DFT results

Within r2SCAN+rVV10, monoclinic ordered Sn$_{0.5}$Ge$_{0.5}$S [Pm] is found to have a layer thickness between outermost nuclei of 2.11 Å, a layer spacing in the crystal of 4.35 Å and a shortest contact between layers of 3.19 Å.